DFT results

Compound & Case & Functional & Remark & Result \\
\hline
the (31-41) twin boundary in hcp Hf & - & r²SCAN + Landauer transport & this method missed its lab check & areal resistance 3.22 fΩ m²; R̄ 62.4 %; area-normalized Landauer conductance 0.1936 ×10¹⁵ S/m² \\
Σ89 (994)[1-10] symmetric tilt grain boundary in bcc Ta & - & PBEsol + Landauer transport & the same calculation in r2SCAN missed its lab check; may depend on the cell's size & areal resistance 0.957 fΩ m²; R̄ 62.7 %; area-normalized Landauer conductance 0.6556 ×10¹⁵ S/m² \\
N-terminated rock-salt TaN(111) / Al-terminated θ-CuAl2(110) junction & listed from the bottom up, matched at 7:3 surface cells, strained by up to 1.6%, each crystal's close-packed rows turned from the last one's by 17° & r²SCAN + Landauer transport & this method missed its lab check on sharp joins of pure metals; an idealized interface; a layer is distorted or partly rebuilt & areal resistance 6.30 fΩ m²; area-normalized Landauer conductance 0.1396 ×10¹⁵ S/m² \\
twin boundary in TaN (WC-type, twin plane (31-43)) & - & PBEsol + Landauer transport & the same calculation in r2SCAN missed its lab check on pure metals' clean boundaries; a lower structure may exist; sensitive to the cell, as the crystal has few channels & areal resistance 70.3 fΩ m²; R̄ 74.5 %; area-normalized Landauer conductance 0.01060 ×10¹⁵ S/m² \\
Σ41 (540)[001] symmetric tilt grain boundary in fcc Au & - & PBEsol+SOC + Landauer transport & the same calculation in r2SCAN missed its lab check; may depend on the cell's size & areal resistance 0.112 fΩ m²; R̄ 9.09 %; area-normalized Landauer conductance 0.8144 ×10¹⁵ S/m² \\
(41-53) twin boundary in WC-type WC & - & PBEsol+SOC + Landauer transport & the same calculation in r2SCAN missed its lab check on pure metals' clean boundaries & areal resistance 6.08 fΩ m²; R̄ 62.8 %; area-normalized Landauer conductance 0.1034 ×10¹⁵ S/m² \\
Pd3Si-terminated Fe2P-type Pd2Si(0001) / 7.4 F atoms per nm² / Pd3Si2-terminated Fe2P-type Pd2Si(0001) junction & listed from the bottom up, close-packed rows parallel, the two leads twinned & PBEsol + Landauer transport & the same calculation in r2SCAN missed its lab check on sharp joins of pure metals; an idealized interface; may not be converged; a lower structure may exist & areal resistance 2.96 fΩ m²; R̄ 58.3 %; area-normalized Landauer conductance 0.1972 ×10¹⁵ S/m² \\